Simulation summary

transition-state theory on rev-vdW-DF2//r2SCAN+rVV10 predicts that the reaction GaCl3 → GaCl2* + Cl* at a full inhibitor layer of aniline (bound by aniline → C6H6N* + ½ H2; 2.6 per nm²), less one molecule per cell, on clean (110) facet of Mo (1.54 nm² supercell, gas pressure 10 Pa) (remark: not checked against measurements; from a constrained structure, not a true saddle; the top may be a constrained point on the way into the layer; with estimated vibrations) has a log10 of the rate constant of the reaction from the adsorbed state in s⁻¹ (250 °C) of 1.5.
r2SCAN predicts that interstitial O in amorphous InGaZnO4 (cooled at 270 K/ps) (charge 0, as a peroxide ion, with O bonded to Ga at 2.10 Å, In at 2.19 Å, Ga at 2.28 Å, and O bonded to In at 2.22 Å, In at 2.24 Å) (remark: a learned potential made the glass) has a O-O bond length of 1.515 Å, a highest harmonic wavenumber of the defect's atoms, with the host held of 831 cm-1 and a mean Bader charge of that O of -0.73 e.
PBE0-D3(BJ)//ωB97X-D3(BJ) predicts that the pre-reaction complex of the gas-phase protolysis MoO2F2 + N2H4 → MoO2(NH2NH)F + HF (multiplicity = 1) (remark: not checked against measurements) has an enthalpy at 298 K relative to the separated reactants of -96.8 kJ/mol.
RPBE on rescaled r2SCAN geometries gives Cl trapped at a vacancy of C in TaC (Fm-3m) (Cl next to 6 Ta and 12 C) (remark: not checked against measurements; the small cell strains the interstitial, raising its energy) a binding energy of interstitial Cl to the vacancy (positive if they attract, without zero-point energy) of 5.19 eV and a binding energy of interstitial Cl to the vacancy (positive if they attract, with zero-point energy from r2SCAN) of 5.19 eV.
rev-vdW-DF2 gives a 3-atom Pd cluster on Si(111), with one CH3 on each top Si atom (unreacted with the surface) (remark: the same calculation in r2SCAN+rVV10 missed its lab check; may include a change of the surface itself; a lower flat form between the capping groups may have been missed; rests on an intact structure that is metastable against reacting with the surface; the flat form may be barely stable, or a saddle) an energy of the heaped or upright form less the flat-lying form of -0.94 eV.
r2SCAN molecular dynamics predicts that one impact of a neutral 5 eV F atom on rearranged form of amorphous SiO2 with F (incident along the normal, aimed at a point 0.1 Å from the highest Si atom, on a line that passes 0.89 Å from F 0.8 Å above the top and 0.10 Å from Si 0.4 Å below the top, slab at 0 K, depths below the host's highest atom, negative above it) (remark: one trajectory, not a mean; a learned potential made the glass) has a distance from the projectile to its nearest atom (at 71.3 fs) of 1.90 Å, a distance from the projectile to its nearest atom (at 106.9 fs) of 1.55 Å, a distance from the projectile to its nearest atom (at 145.9 fs) of 1.87 Å, a distance from the projectile to its nearest atom (at 184.9 fs) of 1.78 Å and a distance from the projectile to its nearest atom (at 223.9 fs) of 1.74 Å.
LAK on r2SCAN geometries predicts that a Ga atom (neighbours O at 1.81, 1.84 and 1.87 Å; H at 1.58 Å; nearest metal Zn at 2.93 Å; 1.58 Å from the defect) at interstitial H (charge -1; as H on metal; nearest metals Ga at 1.6 Å, Ga at 2.0 Å, Zn at 2.6 Å, Zn at 3.1 Å and In at 3.3 Å) in amorphous InGaZnO_x (In/Ga/Zn molar ratio 2/1/3) (remark: such values missed their lab check; a learned potential made the glass; usually not the lowest form at this charge) has a quadrupole coupling C_Q of ⁷¹Ga of 8.5 MHz and a field-gradient asymmetry η of 0.55.
PBEsol on r2SCAN+rVV10 geometries gives a shorted capacitor of wurtzite Al0.67Sc0.33N (0001) between Pt(111) electrodes (8 cation planes thick, ordered alloy with zigzag chains of the rarer cation, fcc Pt strained to fit the film, abrupt single-domain model, with Mg in place of all the outermost cations at its top interface, polarized away from the top interface) (remark: the same calculation in HSE06 missed its lab check) an electron barrier (interface that the polarization points away from) of 1.78 eV, an electron barrier (interface that the polarization points toward) of 1.78 eV, a hole barrier (interface that the polarization points away from) of 1.00 eV and a hole barrier (interface that the polarization points toward) of 1.00 eV.